DFT results

* ZrTe<sub>2</sub> (zirconium ditelluride), two-dimensional (2D) nanosheet: DFT-LDA work function 5.1 eV
* AsAu<sub>5</sub>Cr in No. 123: PET-OMat-S (machine-learned potential) (remark: not the ground state) bulk modulus K 105 GPa